Computed values

A (110) slab of TiNbSi4 (titanium niobium silicide) [F222, No. 22] (6.2 Å slab) was studied in DFT (PBEsol), where its surface energy per unit area equals 2.7 J/m2. A 2D form of alpha-PtO2 [P-3m1, No. 164] (2 ML) was studied in r2SCAN meta-GGA, where its ionization potential (IP) equals 7.3 eV. Within DFT (PBEsol), the (010) Ge2BiSbTe5 surface [Cm, No. 8] (6.2 Å slab) is found to have a computed band gap E_g of 0.8 eV. Within DFT (PBEsol), a titanium dopant on a tantalum site in ferroelectric LiTaO3 [R3c, No. 161] (1 of 8 replaced) is found to have an a of 5.134 Å, a unit cell dimension c of 13.77 Å, a doped-site bond distance d_avg, averaged over the 6 nearest neighbours of 1.969 Å and an atomic volume change ΔΩ/Ω_0 of -0.470 %. Within r2SCAN meta-GGA, ThO2 (thorium oxide) [Fm-3m, No. 225] is found to have an a of 5.602 Å. As measured, it has a = 5.595 Å (thorianite, fluorite type). The (100) surface of TaZrCu [I4mm] (4.3 Å film) was studied in r²SCAN+SOC, where its workfunction equals 3.9 eV. Within revPBE+D3(BJ), Al5GaAs6 (aluminum gallium arsenide) [P31m, No. 157] (remark: doubtful: it includes the strain energy of another functional's geometry) is found to have a mixing energy relative to GaAs and AlAs in the P63mc structure of 1.745 meV per atom. Within PET-OMat-S (machine-learned potential), the (100) surface of CrSnO4 [Cmmm] (9.8 Å film) is found to have a surface energy per unit area of 1.0 J/m2.